Simulation summary

Compound & Symmetry & Theory & AFQMC cohesive energy [eV atom⁻¹] & Proportion of the cohesion energy arising from correlation effects [%] & measured \\
\hline
tetragonal MgBeTe$_{2}$ & I$\bar{4}$2d & AFQMC on cohesion (with the RPA's size correction) & 3.236 & 34 & - \\
PbF2 & Fm-3m & AFQMC on cohesion (with the RPA's size correction) & 4.181 & 40 & PbF2 (phase not stated): cohesive energy 3.51 eV per atom (heats of formation) \\
orthorhombic SrGe$_{6}$N$_{8}$ & Imm2 & AFQMC on cohesion (with the RPA's size correction) & 4.64 & 49.2 & - \\
tetragonal CdGaAlS$_{4}$ & I$\bar{4}$ & AFQMC on cohesion (with the RPA's size correction) & 3.851 & 37 & - \\
cristobalite-like BPO$_{4}$ & - & AFQMC on cohesion (with the RPA's size correction) & 5.92 & 33.2 & - \\
ilmenite-type ZnGeO3 & R-3 & AFQMC on cohesion (with the RPA's size correction) & 4.549 & 43 & - \\
monoclinic RbLiCdO$_{2}$ & C2/m & AFQMC on cohesion (with the RPA's size correction) & 3.29 & 48 & - \\
hexagonal KZnSb & P6$_{3}$/mmc & AFQMC on cohesion (with the RPA's size correction) & 2.16 & 53 & - \\
KCaBO3 & C2/c & AFQMC on cohesion (with the RPA's size correction) & 5.62 & 29 & - \\
tetragonal RbLiS & P4/nmm & AFQMC on cohesion (with the RPA's size correction) & 3.24 & 34 & - \\
trigonal GaAlN$_{2}$ & P3m1 & AFQMC on cohesion (with the RPA's size correction) & 5.21 & 39 & - \\
ZnAlON & Pmn21 & AFQMC on cohesion (with the RPA's size correction) & 4.878 & 36 & - \\
trigonal Y$_{2}$O$_{2}$Se & P$\bar{3}$m1 & AFQMC on cohesion (with the RPA's size correction) & 6.816 & 28 & - \\
tetragonal Cu$_{2}$GaBS$_{4}$ & I$\bar{4}$ & AFQMC on cohesion (with the RPA's size correction) & 4.16 & 44 & - \\
spinel ZnAl$_{2}$S$_{4}$ & - & AFQMC on cohesion (with the RPA's size correction) & 4.22 & 37 & - \\
tetragonal CuCd$_{2}$InS$_{4}$ & I$\bar{4}$2m & AFQMC on cohesion (with the RPA's size correction) & 3.30 & 42 & - \\